Simulation summary

At the r²SCAN level, an In atom (bonded to 5 O; 3.99 Å from the defect) at an O vacancy holding one H (charge -1; as H on metal; the missing O was bonded to 2 In, 1 Ga and 1 Zn; nearest metals Zn at 1.8 Å, In at 1.8 Å, Zn at 2.5 Å, In at 2.7 Å and In at 3.5 Å) in a-In–Ga–Zn–O with cation ratio In:Ga:Zn = 4:1:1 (remark: not checked against measurements; a learned potential made the glass; it may ionize in a larger cell; metals trap two of the electrons, and in HSE06 such forms are almost never as stable as charge +1; without the cell's charged background, about 0.2 eV higher per unit of positive charge; with the core hole its sign may differ) shows an initial-state In 1s core-level binding energy shift relative to the In average in the defect-free film of 0.28 eV and an In 1s binding energy shift in the initial-state approximation, relative to the same atom without the defect of 0.24 eV.
According to r²SCAN, an In atom (bonded to 5 O; 2.60 Å from the defect) at interstitial H (charge -1; as a hydroxyl; nearest metals In at 2.6 Å, In at 2.7 Å, In at 3.0 Å, In at 3.2 Å and In at 3.2 Å) in In2O3 (amorphous) (remark: not checked against measurements; a learned potential made the glass; it may ionize in a larger cell; metals trap two of the electrons, and in HSE06 such forms are almost never as stable as charge +1; includes a lasting rearrangement of the glass; without the cell's charged background, about 0.2 eV higher per unit of positive charge; with the core hole its sign may differ) has an initial-state In 1s core-level binding energy shift relative to the In average in the defect-free film of 0.28 eV and an In 1s binding energy shift in the initial-state approximation, relative to the same atom without the defect of 0.55 eV.
At the r²SCAN level, an In atom (bonded to 6 O; 3.89 Å from the defect) at an O vacancy (charge 0; the missing O was bonded to 2 In and 2 Zn; nearest metals Zn at 1.7 Å, In at 2.0 Å, In at 2.1 Å, Zn at 2.4 Å and In at 3.2 Å) in amorphous In-Ga-Zn oxide (In:Ga:Zn = 1:1:2) (remark: not checked against measurements; a learned potential made the glass; with the core hole its sign may differ) shows an initial-state In 1s core-level binding energy shift relative to the In average in the defect-free film of 0.44 eV and an In 1s binding energy shift in the initial-state approximation, relative to the same atom without the defect of 0.14 eV.
According to r²SCAN, an In atom (bonded to 5 O; 3.87 Å from the defect) at an O vacancy holding two H (charge 0; as two H on metals; the missing O was bonded to 2 In and 1 Zn; nearest metals In at 2.1 Å, In at 2.1 Å, Zn at 2.2 Å, In at 3.2 Å and Zn at 3.2 Å) in a-In–Ga–Zn–O with cation ratio In:Ga:Zn = 5:1:3 (remark: not checked against measurements; a learned potential made the glass; with the core hole its sign may differ) has an initial-state In 1s core-level binding energy shift relative to the In average in the defect-free film of 0.09 eV and an In 1s binding energy shift in the initial-state approximation, relative to the same atom without the defect of 0.03 eV.